Simulation summary

RbAuCl4 (C2/c) | r2SCAN+rVV10 | density: 4.17 g/cm³ | decomposition energy (negative if stable): -94 meV atom⁻¹ | cohesive energy (E_coh): 2.80 eV/atom; vs experiment: density = 3.95 g/cm³
CaCo3O6 (P-6) | r2SCAN+U | density: 5.60 g/cm³ | decomposition energy (negative if stable): 119 meV atom⁻¹
InPt2K2 (C2/m, #12) | DFT (r2SCAN) | density: 7.18 g/cm³ | decomposition energy (negative if stable): 91 meV atom⁻¹ | cohesive energy (E_coh): 3.37 eV/atom | electronic DOS g(EF): 0.33 per eV per atom
MgAl2GeO6 (R3) | DFT (r2SCAN) | density: 4.55 g/cm³ | decomposition energy (negative if stable): 35 meV atom⁻¹ | cohesive energy (E_coh): 5.78 eV/atom
Nb3MnS6 (P6_322, #182) | DFT-PBE | density: 4.80 g/cm³ | decomposition energy (negative if stable): -22 meV atom⁻¹ | cohesive energy (E_coh): 5.42 eV/atom | electronic DOS g(EF): 0.40 per eV per atom; vs experiment: density = 4.78 g/cm³ (X-ray)
Cu2Ni3O8 (C2/m) | r2SCAN+U | density: 5.31 g/cm³ | electronic DOS g(EF): 0.186 per eV per atom
Pd2CuNa2O4 (Cm, #8) | DFT (r2SCAN) | density: 6.04 g/cm³ | decomposition energy (negative if stable): 24 meV atom⁻¹ | cohesive energy (E_coh): 3.84 eV/atom
CsZnSb2 (I4/mmm) | r2SCAN+rVV10 | density: 5.44 g/cm³ | decomposition energy (negative if stable): 41 meV atom⁻¹ | cohesive energy (E_coh): 2.35 eV/atom | electronic DOS g(EF): 0.30 per eV per atom
KNaCrO4 (Imma) | r2SCAN+U | density: 2.95 g/cm³
NiScSi (P6_3mc, #186) | DFT (r2SCAN) | density: 4.89 g/cm³ | decomposition energy (negative if stable): 82 meV atom⁻¹ | cohesive energy (E_coh): 5.28 eV/atom | electronic DOS g(EF): 0.69 per eV per atom
NaOH·3H2O (Cmc2_1, #36) | r2SCAN+rVV10 | density: 1.76 g/cm³ | decomposition energy (negative if stable): 19 meV atom⁻¹ | cohesive energy (E_coh): 3.58 eV/atom
PtLa2Si2 (C2/m, #12) | DFT (r2SCAN) | density: 7.41 g/cm³ | decomposition energy (negative if stable): 16 meV atom⁻¹ | cohesive energy (E_coh): 5.64 eV/atom | electronic DOS g(EF): 0.44 per eV per atom